orthorhombic PtAu3Ga2 (Cmc2_1) was studied in DFT (r2SCAN), where its total magnetic moment per atom equals 0.00 μB per atom.
tetragonal In2GeS (I-42d) was studied in HSE06+D3, where its total magnetic moment per atom equals 0.00 μB per atom.
Within DFT (r2SCAN), VCo4Be3 (P4/mmm) is found to have a total magnetic moment per atom of 0.00 μB per atom.
Within DFT (r2SCAN), tetragonal NaCaBi2 (P4/mmm) is found to have a total magnetic moment per atom of 0.00 μB per atom.
Within DFT (r2SCAN), tetragonal Y2Zr2Rh (I4/mmm) (remark: the magnetic order is undecided) is found to have a total magnetic moment per atom of 0.28 μB per atom.
Within r2SCAN+U, pyr-FeF3 is found to have a total magnetic moment per atom of 0.00 μB per atom.
CaCe2ThN4 (Cmmm) was studied in DFT (r2SCAN) (remark: the magnetic order is undecided), where its total magnetic moment per atom equals 0.21 μB per atom.
SrLa2Cu6 (P6/mmm) was studied in DFT (r2SCAN), where its total magnetic moment per atom equals 0.00 μB per atom.
Within DFT (r2SCAN), rhombohedral La2SeF4 (R-3m) is found to have a total magnetic moment per atom of 0.00 μB per atom.
spinel CdAl2O4 was studied in r2SCAN0, where its total magnetic moment per atom equals 0.00 μB per atom.
cubic Dy4PdGa12 (Im-3m) was studied in DFT (r2SCAN) (remark: 4f moments left out), where its total magnetic moment per atom equals 0.00 μB per atom.
MgRhP (P-62m) was studied in DFT (r2SCAN), where its total magnetic moment per atom equals 0.00 μB per atom.
Within DFT (r2SCAN), NbCoAs (Pnma) is found to have a total magnetic moment per atom of 0.27 μB per atom.
Tl3Pb (P63/mmc) was studied in DFT (r2SCAN), where its total magnetic moment per atom equals 0.00 μB per atom.
Within r2SCANh, AgBiW2O8 (C2/m) is found to have a total magnetic moment per atom of 0.00 μB per atom.
Cu2CdGeTe2Se2 (Fmm2) was studied in r2SCAN+rVV10, where its total magnetic moment per atom equals 0.00 μB per atom.
Within DFT (r2SCAN), monoclinic Ra3Ga3N5 (C2/c) is found to have a total magnetic moment per atom of 0.00 μB per atom.
Within DFT (r2SCAN), monoclinic BaPd2SnAs (P2_1/m) is found to have a total magnetic moment per atom of 0.00 μB per atom.
Within DFT (r2SCAN), Mg2CdZnO4 (I-42m) is found to have a total magnetic moment per atom of 0.00 μB per atom.
rhombohedral Li3In2 (R-3m) was studied in optB86b-vdW, where its total magnetic moment per atom equals 0.00 μB per atom.
Pb2Sn2As3 (R-3m) was studied in rev-vdW-DF2, where its total magnetic moment per atom equals 0.00 μB per atom.
Within r2SCANh, monoclinic Sr3WO6 (P2_1/c) is found to have a total magnetic moment per atom of 0.00 μB per atom.
Within DFT (r2SCAN), rhombohedral VF3 (R-3c) is found to have a total magnetic moment per atom of 0.50 μB per atom.
Within r2SCAN+rVV10, tetragonal Be2TeSe (I-42d) is found to have a total magnetic moment per atom of 0.00 μB per atom.